Simulation summary

formula, symmetry, system, functional, remark, three-axis average of the transverse orbital MR at a field-mean free path product of 100 T nm [%], three-axis average of the transverse orbital MR at a field-mean free path product of 1000 T nm [%], "orbital magnetoresistance with field parallel to current (average of three axes, B times mean free path = 100 T nm) [%]", "orbital magnetoresistance with field parallel to current (average of three axes, B times mean free path = 1000 T nm) [%]"
Pd2Be, "I4/mmm, #139", r2SCAN structure, LAK + Boltzmann transport with a constant mean free path, not checked against measurements, 0.29, 13, 0.12, 3.8